Computed values

## CdMn2FeTe4 (space group I-42m)
r2SCAN+rVV10 results
formation energy per atom: -0.4 eV per atom

## Tl$_{2}$Sc$_{4}$N$_{3}$ (space group P$\bar{3}$m1)
r²SCAN results
formation energy per atom: -1.5 eV per atom

## Na$_{8}$GdGa$_{5}$Ge$_{6}$O$_{24}$(BH$_{4}$)$_{2}$ (space group P$\bar{4}$)
r²SCAN results
formation energy per atom: -1.7 eV per atom

## Hf(SeO3)2 (space group Pa-3)
r2SCAN+rVV10 results
formation energy per atom: -1.8 eV per atom

## paralstonite barium calcium carbonate
r²SCAN results
formation energy per atom: -2.4 eV per atom

## Sc$_{7}$ThN$_{8}$ (space group Fm$\bar{3}$m)
r²SCAN results
formation energy per atom: -2.0 eV per atom

## Fe(NO3)F (space group Pna21)
r2SCAN+U+rVV10 results
formation energy per atom: -1.0 eV per atom

## MgGa$_{3}$GeP$_{5}$ (space group I$\bar{4}$2d)
r²SCAN results
formation energy per atom: -0.5 eV per atom

## Li4CaMg4 (space group I4/mmm)
r²SCAN results
formation energy per atom: 0.0 eV per atom

## Ru$_{5}$Si$_{4}$ (space group Pnma)
r²SCAN results
formation energy per atom: -0.6 eV per atom

## Sr$_{4}$HfO$_{6}$ (space group R$\bar{3}$c)
r²SCAN results
formation energy per atom: -3.2 eV per atom

## Ca3In2S4 (space group P-3m1)
r2SCAN+rVV10 results
formation energy per atom: -1.8 eV per atom

## SbAsO4 (space group P21/m)
HSE06 results
formation energy per atom: -1.3 eV per atom

## Ca$_{12}$Hf$_{5}$GeO$_{24}$ (space group P$\bar{1}$)
r²SCAN results
formation energy per atom: -3.4 eV per atom

## MnIrGa (space group P6$_{3}$/mmc)
r²SCAN results
formation energy per atom: -0.4 eV per atom

## Sc$_{5}$Ti$_{4}$N$_{7}$ (space group C2/m)
r²SCAN results
formation energy per atom: -1.9 eV per atom

## In$_{4}$TaF$_{9}$ (space group P$\bar{4}$3m)
r2SCAN+rVV10 results
formation energy per atom: -2.4 eV per atom

## orthorhombic palladium disulfide
r²SCAN results
formation energy per atom: -0.3 eV per atom
experiment: formation enthalpy -78.211 kJ/mol (298 K)

## W$_{4}$Mo$_{3}$Sb$_{4}$S$_{14}$ (space group P$\bar{3}$)
r²SCAN results
formation energy per atom: -0.8 eV per atom

## Cu3VO4 (space group C2/c)
r2SCAN+U results
formation energy per atom: -1.3 eV per atom

## CeYN$_{2}$ (space group R$\bar{3}$m)
PBEsol results
formation energy per atom: -1.7 eV per atom

## boron subarsenide (B$_{6}$As) (space group R$\bar{3}$m)
r2SCAN+rVV10 results
formation energy per atom: -0.2 eV per atom

## CaTi$_{2}$O$_{5}$ (space group Pnma)
HSE06 results
formation energy per atom: -3.2 eV per atom

## B$_{3}$AsO$_{6}$ (space group Pa$\bar{3}$)
r²SCAN results
formation energy per atom: -2.2 eV per atom